Computed values

Crystal, Symmetry, Functional, Remark, Result
RhSiTe3, R-3, r2SCAN+rVV10, -, pressure derivative of the band gap -288 meV/GPa; calculated band gap volume deformation potential 7.38 eV; calculated dE_g^dir/d ln V 3.11 eV; bulk modulus 25.7 GPa
Ce1 Cl5 Cs1, C2/c, r2SCAN+rVV10, -, atomic volume 32 Å³/atom
Ba3Pd2Bi4, C2/m, r2SCAN+rVV10, -, n(Ba 5p) per atom summed over filled states 6.0; occupied Ba 5p band center relative to the Fermi level -13.86 eV; n(Pd 4d) per atom summed over filled states 9.5; occupied Pd 4d band center relative to the Fermi level -2.72 eV; n(Bi 6s) per atom summed over filled states 1.8; occupied Bi 6s band center relative to the Fermi level -10.84 eV
Au4ZnGa, Cmc21, r2SCAN, -, gold 5d density of states at the Fermi energy per eV per gold atom 0.064; zinc 3d density of states at the Fermi energy per eV per zinc atom 0.006; gallium 4s density of states at the Fermi energy per eV per gallium atom 0.076; gallium 4p density of states at the Fermi energy per eV per gallium atom 0.35
Ir2 Te2 Y5, Cmce, r2SCAN+rVV10, -, n(Y 4d) per atom summed over filled states 2.0; occupied Y 4d band center relative to the Fermi level -2.58 eV; n(Ir 5d) per atom summed over filled states 8.1; occupied Ir 5d band center relative to the Fermi level -2.61 eV; n(Te 5s) per atom summed over filled states 1.7; occupied Te 5s band center relative to the Fermi level -12.20 eV
YMnF5, C2/c, r2SCAN+U, -, elastic stiffness C11 186 GPa; elastic stiffness C12 39.6 GPa; elastic stiffness C13 63.2 GPa; elastic stiffness C22 136 GPa; elastic stiffness C23 71.0 GPa; elastic stiffness C33 126 GPa
K1 Sn1, I4_1/acd, r2SCAN, -, formation energy relative to the convex hull 0.0 meV atom⁻¹; cohesive energy 2.43 eV atom⁻¹; D_calc 3.42 g/cm³; formation energy per atom including spin-orbit coupling -0.374 eV atom⁻¹
C1 Rh1 V2, P6_3/mmc, r2SCAN, "metallic, and in good metals electrons carry most of the heat", carrier thermal conductivity at 300 K according to the Wiedemann–Franz law 31 W/mK; Pugh ratio (K/G) 2.31; longitudinal wave velocity 7.18 km/s; transverse wave speed cT 3.76 km/s; average elastic wave velocity vm 4.20 km/s; Debye temperature TD 557 K; κ_min 1.6 W/mK
L12 Pt3Ga, Pm-3m, r2SCAN, -, platinum 5d density of states at the Fermi energy per eV per platinum atom 0.78; gallium 4s density of states at the Fermi energy per eV per gallium atom 0.14; gallium 4p density of states at the Fermi energy per eV per gallium atom 0.13
Al1 Cu3 Zr2, P6_3/mmc, r2SCAN, -, logarithmic volume derivative of the magnetic moment 1.37; bulk modulus 127 GPa
Sb2 Si1 Ti1 Zr4, I4/mcm, r2SCAN, -, N(EF) with SOC 0.68 per eV per atom
Ca2 Rh3 Si5, C2/c, r2SCAN, -, n(Rh 4d) per atom summed over filled states 8.5; occupied Rh 4d band center relative to the Fermi level -3.36 eV; n(Si 3p) per atom summed over filled states 2.9; occupied Si 3p band center relative to the Fermi level -3.84 eV
Cl1 Cu1 Nb1 O3, P-1, r2SCAN, -, conduction-band effective mass 24° off the bc-plane normal 4.2 m_e; electron effective mass me* at 14° to [111] 9.1 m_e; me* at 16° from the (010) plane normal 19 m_e
Bi3 Pd4, I4/mmm, r2SCAN, -, density of states at the Fermi level 0.28 per eV per atom
ordered Ge0.4375Si0.5625, P1, r2SCAN, -, elastic stiffness C24 -0.1 GPa; elastic stiffness C25 0.0 GPa; elastic stiffness C26 -0.1 GPa; elastic stiffness C34 -13.3 GPa; elastic stiffness C35 0.0 GPa; elastic stiffness C36 0.0 GPa
Co4 Fe1 Mn3, P4/mmm, r2SCAN, -, reflectance dip wavelength 700 nm; reflectance R(λ_dip) 49 %
Mg2 Pd9 Zn1, P4/mmm, r2SCAN, -, interband imaginary permittivity ε″ at 3 eV 9.9; interband imaginary permittivity ε″ at 5 eV 4.6
Li1 O6 Os1 Pm2, P2_1/c, r2SCAN, -, "size of the spin moment μS per osmium atom with spin-orbit interaction, neglecting 4f moments 1.31 μB"
S1 Sc1 Se1 Tl1, R3m, r2SCAN+rVV10, -, calculated minimum direct band gap with spin-orbit coupling 1.77 eV
Au3 Y1, Fm-3m, r2SCAN, -, calculated energy gap 0.0 eV
B1 Mo1 Nd1 O6, P2_1/c, r2SCAN, -, n(Nd 5d) per atom summed over filled states 1.1; occupied Nd 5d band centre relative to the VBM -2.76 eV; n(Mo 4d) per atom summed over filled states 3.4; occupied Mo 4d band centre relative to the VBM -3.66 eV; n(B 2p) per atom summed over filled states 1.1; occupied B 2p band centre relative to the VBM -5.19 eV
C17H11CoN3O4, Pc, r2SCAN+rVV10, -, C–H nearest-neighbor distance 1.08 Å; C–O nearest-neighbor distance 1.24 Å; C–N nearest-neighbor distance 1.33 Å; shortest C–C distance 1.38 Å; Co–O nearest-neighbor distance 1.99 Å
Cl6 Ir1 Sr1, C2/c, r2SCAN+rVV10, -, site-projected magnetic moment of Ir 0.48 μB
C10H8O4N6, P-1, r2SCAN+rVV10 shifted to the HSE06 gap, -, refractive index at 589 nm in a direction 52° from the b axis 1.57; refractive index at 589 nm at 23° to the c axis 1.81; refractive index at 589 nm in a direction 39° from the b axis 2.27